First-principles data

Formula	System	Method	Remark	Thermochemical threshold energy at 0 K [eV]
the gas-phase dissociative electron attachment e⁻ + SiCl2(C2H4) → SiCl(C2H4) + Cl⁻	-	CCSD(T)//ωB97X-D3(BJ)	not checked against measurements	1.06
gas-phase DI channel e⁻ + CHF2CF2CHF2 → 2e⁻ + CHF2CF2CHF⁺ + F	parent molecule: 1,1,2,2,3,3-hexafluoropropane	B2GP-PLYP-D3(BJ)//ωB97X-D3(BJ)	this method's mean absolute error is over its lab check's limit	14.16
the gas-phase dissociative electron attachment e⁻ + GeI3 → GeI2 + I⁻	-	B2GP-PLYP-D3(BJ)//ωB97X-D3(BJ)	not checked against measurements	-1.80
the gas-phase dissociative ionization e⁻ + SiH2(thf) → SiH(thf)⁺ + H + 2 e⁻	thf: tetrahydrofuran	B2GP-PLYP-D3(BJ)//ωB97X-D3(BJ)	not checked against measurements	8.79
gas-phase DI channel e⁻ + SiOF2 → 2e⁻ + SiOF⁺ + F	-	B2GP-PLYP-D3(BJ)//ωB97X-D3(BJ)	not checked against measurements	16.15
the gas-phase dissociative electron attachment e⁻ + TaCl(OH) → TaCl + OH⁻	-	CCSD(T)//ωB97X-D3(BJ)	not checked against measurements; includes a large, rough spin-orbit shift; a ground state's spin is unsure	3.78
gas-phase DI channel e⁻ + GeH3(CF3) → 2e⁻ + GeH2(CF3)⁺ + H	-	PBE0-D3(BJ)//ωB97X-D3(BJ)	not checked against measurements	11.87
gas-phase dissociative ionization e⁻ + AsCl2(OEt) → AsCl2⁺ + OEt + 2 e⁻	-	B2GP-PLYP-D3(BJ)//ωB97X-D3(BJ)	not checked against measurements; a structure keeps a stray imaginary mode	11.83
gas-phase dissociative electron attachment e⁻ + Si(allyl)H3 → SiH3 + allyl⁻	-	PBE0-D3(BJ)//ωB97X-D3(BJ)	not checked against measurements	2.48
gas-phase dissociative ionization e⁻ + Sn(OtBu)2 → Sn(OtBu)⁺ + OtBu + 2 e⁻	-	ωB97M-V//ωB97X-D3(BJ)	not checked against measurements	9.80
the gas-phase ion-pair formation e⁻ + SiMe2(NH2)2 → SiMe2(NH2)⁺ + NH2⁻ + e⁻	-	ωB97M-V//ωB97X-D3(BJ)	not checked against measurements	9.62
the gas-phase dissociative ionization e⁻ + Co(OMe)2 → Co(OMe)⁺ + OCH3 + 2 e⁻	-	r²SCAN-D4//ωB97X-D3(BJ)	not checked against measurements	11.42